DFT results

formula; symmetry; system; method; remark; result
Sc4C2F3; P-3m1, No. 164; -; r2SCAN+D3(BJ); -; density of states N(E) averaged over approximately E_F ± 0.2 eV 0.300 states/eV per atom
niobium tungsten molybdenum carbide NbWMo2C2; P2_1, No. 4; (001) facet, 18.2-Å-thick slab; r2SCAN+D3(BJ); -; density of states N(E) averaged over approximately E_F ± 0.2 eV 0.578 states/eV per atom
(110) intermetallic Ni3InAl2 surface; P4/mmm, No. 123; 8.3-Å-thick slab; r2SCAN+rVV10; -; density of states N(E) averaged over approximately E_F ± 0.2 eV 0.462 states/eV per atom
(001) intermetallic V2Al3 surface; P4_132, No. 213; 10.0-Å-thick slab; HSEsol; -; density of states N(E) averaged over approximately E_F ± 0.2 eV 0.406 states/eV per atom
(101) intermetallic Sr4Mg5La surface; P4/mmm, No. 123; 12.0-Å-thick slab; r2SCAN+SOC; -; density of states N(E) averaged over approximately E_F ± 0.2 eV 1.021 states/eV per atom
Heusler VNi2Ga; -; -; HSE06; -; "density of states N(E) averaged over approximately E_F ± 0.2 eV 0.440 states/eV per atom; average electron speed at the Fermi level 4.527 10⁵ m/s"
Mn3FeNi2; P4/mmm; (110) surface, 6.0 Å film; r2SCAN; -; "density of states N(E) averaged over approximately E_F ± 0.2 eV 0.635 states/eV per atom; degree of spin polarisation around E_F -51.23 %; largest atomic spin magnetic moment 3.939 μB"
hafnium zirconium cobalt silicide HfZrCoSi2; C2/m, No. 12; (010) facet, 3.8-Å-thick slab; PBEsol; -; density of states N(E) averaged over approximately E_F ± 0.2 eV 1.059 states/eV per atom
MgPd2Sb; Fm-3m; (110) surface, 9.1 Å film; r2SCAN; doubtful; density of states N(E) averaged over approximately E_F ± 0.2 eV 0.315 states/eV per atom
La3Y2; R-3m; (0001) surface, 14.6 Å film; PBEsol; -; density of states N(E) averaged over approximately E_F ± 0.2 eV 1.403 states/eV per atom
FePt5; P4/mmm; (101) surface, 8.0 Å film; r2SCAN; -; "density of states N(E) averaged over approximately E_F ± 0.2 eV 1.108 states/eV per atom; degree of spin polarisation around E_F -5.01 %; largest atomic spin magnetic moment 3.367 μB"
(100) intermetallic Pd5Ni2 surface; I4/mmm, No. 139; 4.0-Å-thick slab; r2SCAN+SOC; -; "density of states N(E) averaged over approximately E_F ± 0.2 eV 1.077 states/eV per atom; largest atomic spin magnetic moment 0.999 μB; largest magnitude of the atomic orbital moment μ_L 0.064 μB"
tantalum ruthenium cobalt silicide Ta2RuCoSi2; R-3m, No. 166; -; LDA; -; density of states N(E) averaged over approximately E_F ± 0.2 eV 0.799 states/eV per atom
CaNiIn4; Cmcm; (110) surface, 12.7 Å film; PBEsol; -; density of states N(E) averaged over approximately E_F ± 0.2 eV 0.475 states/eV per atom
zirconium germanide Zr2Ge; -; slab cut parallel to the (100) plane, thickness ≈ 10 Å, Hf substituted for the outermost Zr; PBEsol; -; density of states N(E) averaged over approximately E_F ± 0.2 eV 1.097 states/eV per atom
(101) intermetallic PtCuGa4 surface; P4/mmm, No. 123; 10.1-Å-thick slab; r2SCAN; -; density of states N(E) averaged over approximately E_F ± 0.2 eV 0.374 states/eV per atom